{"formula": "Nb8Ni3Pt", "sg": "C2/m", "xc": "PBEsol", "formation enthalpy [eV atom⁻¹]": -0.19}
{"formula": "Au3Ga2Al", "sg": "Pmmn", "case": "(001) slab, 10.5 Å thick film", "xc": "HSE06", "remark": "doubtful: it includes the strain energy of another functional's geometry", "surface energy [J/m2]": 0.72}
{"formula": "InGaAlSb3", "sg": "Pm", "case": "point defect V(In)^0 (site 2 of 2), 48-atom host supercell, chemical potentials taken from the elemental phases", "xc": "r²SCAN+rVV10", "remark": "doubtful", "defect formation energy [eV]": 2.03}
{"formula": "ZrTa2C3", "sg": "I4/mmm", "xc": "LDA", "remark": "doubtful: it includes the strain energy of another functional's geometry", "formation enthalpy [eV atom⁻¹]": -0.77}
{"formula": "Ti5VIr6", "sg": "Immm", "xc": "PET-OMat-S (machine-learned potential)", "remark": "without LO-TO splitting", "highest-frequency Γ mode without LO–TO splitting [cm⁻¹]": 317}
{"formula": "PtAg2", "sg": "P-3m1", "case": "(10-11) slab, 4.6 Å thick film", "xc": "HSE06", "remark": "doubtful: it includes the strain energy of another functional's geometry", "surface energy [J/m2]": 1.34}
{"formula": "TiW3", "sg": "Fm-3m", "case": "(110) slab, 11.1 Å thick film", "xc": "HSE06", "work function Φ [eV]": 4.89}
{"formula": "ordered Sr0.8Ca0.2O", "sg": "I4/m", "case": "point defect Y(Ca), sublattice concentration 1/4", "xc": "TM", "calculated largest energy gap near the Fermi level [eV]": 3.184, "calculated HOMO-LUMO gap [eV]": 0.000}
{"formula": "Ti10Ge7", "sg": "P-31m", "xc": "r²SCAN", "density of states N(E) averaged over approximately EF ± 0.4 eV [states/eV per atom]": 0.688}
{"formula": "SnPt3Se8", "sg": "P-3m1", "case": "point defect V(Pt)^0 (site 2 of 2), 36-atom host supercell, chemical potentials taken from the elemental phases", "xc": "PET-OMAD-S (machine-learned potential)", "remark": "doubtful: it includes the strain energy of another functional's geometry", "defect formation energy [eV]": 3.12}
{"formula": "Hf3Pt2PdZnIn2", "case": "film, in (010) orientation,, ~13 Å slab cut parallel to {10-10} of the hexagonal parent structure, with Tl occupying the outermost In sites", "xc": "r²SCAN", "calculated band gap Eg [eV]": 0.00}
{"formula": "Mg2Cd3Se2Te3", "sg": "Imm2", "xc": "HSE06", "V/N [Å³ per atom]": 31.9}
{"formula": "Y5SnS4", "sg": "I4/m", "case": "(100) slab, 13.3 Å thick film", "xc": "PBEsol", "work function Φ [eV]": 2.96}
{"formula": "Mn3Ni", "sg": "I4/mmm", "case": "(100) slab, 5.2 Å thick film", "xc": "PBEsol", "remark": "doubtful", "work function Φ [eV]": 4.55}
{"formula": "MgHfPtPd", "sg": "F-43m", "case": "neutral Hf-on-Pt antisite, 32-atom cell", "xc": "LDA", "density of states N(E) averaged over approximately EF ± 0.4 eV [states/eV per atom]": 0.642}
{"formula": "TaReSi", "sg": "P31m", "case": "point defect Re(Si)^0 (6-fold site), 27-atom host supercell, chemical potentials taken from the elemental phases", "xc": "vdW-DF3-opt2", "defect formation energy [eV]": 2.67}